Simulation summary

Task: estimate the r²SCAN result for orthorhombic PtZrGe (Pnma).
Answer: average net Bader charge per Zr atom 1.64 e, average net Bader charge per Pt atom -1.20 e and average net Bader charge per Ge atom -0.44 e

Task: estimate the r²SCAN+rVV10 result for rhombohedral Zn4K3RbBr12 (R32).
Answer: average net Bader charge per Rb atom 0.88 e, average net Bader charge per K atom 0.85 e, average net Bader charge per Zn atom 1.01 e and average net Bader charge per Br atom -0.62 e

Task: estimate the r²SCAN+rVV10 result for monoclinic Tl2K2Te2Se (C2/m).
Answer: average net Bader charge per K atom 0.81 e, average net Bader charge per Tl atom 0.42 e, average net Bader charge per Te atom -0.79 e and average net Bader charge per Se atom -0.89 e

Q: What does r²SCAN+rVV10 give for C8H8BrNO2 (P21/c)?
A: The average net Bader charge per C atom is 0.39 e, the average net Bader charge per H atom is 0.08 e, the average net Bader charge per O atom is -1.19 e, the average net Bader charge per N atom is -1.26 e and the average net Bader charge per Br atom is -0.07 e.

Q: What does r²SCAN+rVV10 give for Ba3TeS2 (P-3m1)?
A: The average net Bader charge per Ba atom is 1.44 e, the average net Bader charge per Te atom is -1.38 e and the average net Bader charge per S atom is -1.47 e.

Task: estimate the r²SCAN+U+rVV10 result for Cs3CrBr6 (P21/c).
Answer: average net Bader charge per Cs atom 0.85 e, average net Bader charge per Cr atom 1.52 e and average net Bader charge per Br atom -0.68 e

Q: What does r²SCAN give for hexagonal HgBaO2 (P6_322)?
A: The average net Bader charge per Ba atom is 1.58 e, the average net Bader charge per Hg atom is 0.78 e and the average net Bader charge per O atom is -1.18 e.

Task: estimate the r²SCAN result for monoclinic TcScCa2O6 (P2_1/c).
Answer: average net Bader charge per Ca atom 1.60 e, average net Bader charge per Sc atom 2.08 e, average net Bader charge per Tc atom 2.34 e and average net Bader charge per O atom -1.27 e

Task: estimate the r²SCAN+U result for tetragonal CuRa2PoO6 (I4/mmm).
Answer: average net Bader charge per Ra atom 1.64 e, average net Bader charge per Cu atom 1.26 e, average net Bader charge per Po atom 2.88 e and average net Bader charge per O atom -1.24 e

Task: estimate the r²SCAN result for LaScNiP2 (P63mc).
Answer: average net Bader charge per La atom 1.60 e, average net Bader charge per Sc atom 1.65 e, average net Bader charge per Ni atom -0.31 e and average net Bader charge per P atom -1.47 e

Q: What does r²SCAN give for monoclinic Pt3CdNa4O8 (C2/m)?
A: The average net Bader charge per Na atom is 0.87 e, the average net Bader charge per Cd atom is 1.20 e, the average net Bader charge per Pt atom is 1.28 e and the average net Bader charge per O atom is -1.07 e.

Q: What does r²SCAN give for tetragonal Al4Au3NiY2 (P-4m2)?
A: The average net Bader charge per Y atom is 1.78 e, the average net Bader charge per Ni atom is -1.26 e, the average net Bader charge per Au atom is -2.94 e and the average net Bader charge per Al atom is 1.63 e.

Task: estimate the r²SCAN result for rhombohedral InZn2RhSc4 (R-3m).
Answer: average net Bader charge per Sc atom 1.47 e, average net Bader charge per Rh atom -2.32 e, average net Bader charge per Zn atom -1.08 e and average net Bader charge per In atom -1.40 e

Q: What does r²SCAN+rVV10 give for orthorhombic CH4N3Rb (Pnma)?
A: The average net Bader charge per Rb atom is 0.85 e, the average net Bader charge per C atom is 1.58 e, the average net Bader charge per N atom is -1.34 e and the average net Bader charge per H atom is 0.40 e.

Task: estimate the r²SCAN result for VNi9Si2 (P4/mmm).
Answer: average net Bader charge per V atom 1.17 e, average net Bader charge per Ni atom -0.22 e and average net Bader charge per Si atom 0.41 e

Task: estimate the r²SCAN result for orthorhombic GaRh5Ta2 (Pbam).
Answer: average net Bader charge per Ta atom 1.57 e, average net Bader charge per Rh atom -0.72 e and average net Bader charge per Ga atom 0.46 e

Task: estimate the r²SCAN result for orthorhombic PdNi2Sc6 (Immm).
Answer: average net Bader charge per Sc atom 1.13 e, average net Bader charge per Ni atom -2.00 e and average net Bader charge per Pd atom -2.77 e

Task: estimate the r²SCAN result for orthorhombic Ni10MgSc (Pmmm).
Answer: average net Bader charge per Sc atom 1.68 e, average net Bader charge per Mg atom 1.63 e and average net Bader charge per Ni atom -0.33 e

Task: estimate the r²SCAN result for hexagonal FeHfSb (P-62m).
Answer: average net Bader charge per Hf atom 1.42 e, average net Bader charge per Fe atom -0.13 e and average net Bader charge per Sb atom -1.29 e

Q: What does r²SCAN give for hexagonal FeV3Hf2 (P6_3/mmc)?
A: The average net Bader charge per Hf atom is 1.04 e, the average net Bader charge per V atom is -0.17 e and the average net Bader charge per Fe atom is -1.58 e.

Task: estimate the r²SCAN result for SrLa5In4 (P4/mmm).
Answer: average net Bader charge per Sr atom 0.81 e, average net Bader charge per La atom 0.88 e and average net Bader charge per In atom -1.30 e

Q: What does r²SCAN give for orthorhombic GaSc4S2 (Cmcm)?
A: The average net Bader charge per Sc atom is 1.39 e, the average net Bader charge per Ga atom is -2.10 e and the average net Bader charge per S atom is -1.73 e.

Task: estimate the r²SCAN result for tetragonal La2O2Te (I4/mmm).
Answer: average net Bader charge per La atom 2.02 e, average net Bader charge per O atom -1.36 e and average net Bader charge per Te atom -1.33 e

Q: What does r²SCAN give for orthorhombic Sn5Rh3Ca2 (Cmc2_1)?
A: The average net Bader charge per Ca atom is 1.36 e, the average net Bader charge per Rh atom is -1.12 e and the average net Bader charge per Sn atom is 0.13 e.

Q: What does r²SCAN give for rhombohedral Mo2W2V (R-3m)?
A: The average net Bader charge per V atom is 0.85 e, the average net Bader charge per W atom is -0.32 e and the average net Bader charge per Mo atom is -0.11 e.

Task: estimate the r²SCAN result for K2PaIr3O12 (C2).
Answer: average net Bader charge per K atom 0.92 e, average net Bader charge per Pa atom 2.98 e, average net Bader charge per Ir atom 2.30 e and average net Bader charge per O atom -0.97 e

Task: estimate the r²SCAN+rVV10 result for orthorhombic AgSm2CsS4 (Cmcm).
Answer: average net Bader charge per Cs atom 0.79 e, average net Bader charge per Ag atom 0.28 e, average net Bader charge per Sm atom 1.95 e and average net Bader charge per S atom -1.24 e

Q: What does r²SCAN give for monoclinic Au4CaBa5 (C2/m)?
A: The average net Bader charge per Ba atom is 0.91 e, the average net Bader charge per Ca atom is 1.43 e and the average net Bader charge per Au atom is -1.49 e.

Task: estimate the r²SCAN+rVV10 result for monoclinic C16H16BrNO5 (P2_1).
Answer: average net Bader charge per C atom 0.27 e, average net Bader charge per H atom 0.13 e, average net Bader charge per O atom -1.10 e, average net Bader charge per N atom -0.71 e and average net Bader charge per Br atom -0.12 e

Q: What does r²SCAN give for cubic AuFe4V (F-43m)?
A: The average net Bader charge per V atom is 1.03 e, the average net Bader charge per Fe atom is -0.02 e and the average net Bader charge per Au atom is -0.96 e.

Q: What does r²SCAN give for tetragonal PdNiCo2 (P4/nmm)?
A: The average net Bader charge per Co atom is 0.19 e, the average net Bader charge per Ni atom is -0.16 e and the average net Bader charge per Pd atom is -0.21 e.

Q: What does r²SCAN+U give for monoclinic FeK2O3 (C2/c)?
A: The average net Bader charge per K atom is 0.84 e, the average net Bader charge per Fe atom is 1.83 e and the average net Bader charge per O atom is -1.17 e.